Calculated properties

Task: estimate the r²SCAN molecular dynamics result for the recoil ejection of Cl from the surface of Mo(110), with half a layer of O in threefold hollows (2×1), then modified (added Cl: 3.6 per nm²) (one trajectory with 4.289 eV imparted along the outward normal to the topmost atom, Cl, held to the surface by 3 Cl-Mo bonds, 1.12 nm² surface cell at 0 K).
Answer: force on chlorine directed back towards the surface at 10.69 fs 2.12 eV/Å, force on chlorine directed back towards the surface at 23.83 fs 2.06 eV/Å, force on chlorine directed back towards the surface at 40.06 fs 1.48 eV/Å, force on chlorine directed back towards the surface at 58.06 fs 0.89 eV/Å and force on chlorine directed back towards the surface at 82.06 fs 0.37 eV/Å